DFT results

- CaO2 (I4/mmm), on the lattice of SrO2: r2SCAN (remark: doubtful) hole effective mass mh* harmonically averaged over directions 2.042 mₑ
- AgNb2LiO6 (R32): PBEsol hole effective mass mh* harmonically averaged over directions 1.810 mₑ
- AlIn2GaO6 (R3): PBE (remark: doubtful) hole effective mass mh* harmonically averaged over directions 2.019 mₑ
- AlGaBN3 (P-3m1): rVV10 hole effective mass mh* harmonically averaged over directions 0.504 mₑ
- ordered Be5Zn0.5Cd0.5O6 (P1): PBE (remark: doubtful) hole effective mass mh* harmonically averaged over directions 1.753 mₑ
- Ga6P5As (R3): PBE hole effective mass mh* harmonically averaged over directions 0.211 mₑ
- HfO2 (P2_1/c), on the lattice of TiO2: optB88-vdW (remark: doubtful) hole effective mass mh* harmonically averaged over directions 1.028 mₑ
- ordered In0.8Al0.2P (R3m): rev-vdW-DF2 hole effective mass mh* harmonically averaged over directions 0.141 mₑ
- CaSrCs5P3 (I-4m2): revPBE+D3(BJ) (remark: doubtful: the gap is so narrow that the bands may be inverted) hole effective mass mh* harmonically averaged over directions 0.663 mₑ
- NaCl-type TlI: PBE+SOC hole effective mass mh* harmonically averaged over directions 0.377 mₑ
- K6Cl5Br (Cmmm): PBE (remark: doubtful) hole effective mass mh* harmonically averaged over directions 1.201 mₑ
- Sc2InN3 (P-3m1), -1% uniaxial strain along [0001]: LDA (remark: doubtful) hole effective mass mh* harmonically averaged over directions 0.388 mₑ
- ordered Sr0.5Ba0.5F2 (P4/mmm): r2SCAN+D3(BJ) (remark: doubtful) hole effective mass mh* harmonically averaged over directions 3.244 mₑ
- Cd6Hg2MgZnTe10 (Pm), -2% biaxial strain in the (001) plane: PBE (remark: doubtful: the gap is so narrow that the bands may be inverted) hole effective mass mh* harmonically averaged over directions 0.097 mₑ
- ordered In0.5Al0.5P0.5As0.5 (R3m): LDA hole effective mass mh* harmonically averaged over directions 0.136 mₑ
- WO3 (Cmcm): PBE (remark: doubtful) hole effective mass mh* harmonically averaged over directions 1.642 mₑ
- ordered PbZr0.5Hf0.5O3 (R3m), +1.6% uniaxial strain along [0001]: WC hole effective mass mh* harmonically averaged over directions 0.931 mₑ
- ordered W0.5Mo0.5SSe (P-6m2): r2SCAN+D3(BJ)-ATM hole effective mass mh* harmonically averaged over directions 0.783 mₑ, G_Hill 37.05 GPa, modulus of elasticity (Hill average) 89.95 GPa, c11 217.2 GPa, c12 51.28 GPa
- ordered AgLiTa1.5Nb0.5O6 (R3): PBEsol (remark: doubtful) hole effective mass mh* harmonically averaged over directions 2.066 mₑ
- K2SeBr6 (Fm-3m): PBE (remark: doubtful) hole effective mass mh* harmonically averaged over directions 1.167 mₑ
- LiF (Fm-3m), at 5 GPa: r2SCAN (remark: doubtful) hole effective mass mh* harmonically averaged over directions 2.311 mₑ
- BaSr2Zr3O9 (P-3m1), on the lattice of BaSr2Ti3O9: r2SCAN (remark: doubtful) hole effective mass mh* harmonically averaged over directions 0.579 mₑ
- Al3ScZn2O8 (R-3m): PBEsol hole effective mass mh* harmonically averaged over directions 1.317 mₑ
- ordered LiTa0.5Nb0.5O3 (R-3): r2SCAN hole effective mass mh* harmonically averaged over directions 1.691 mₑ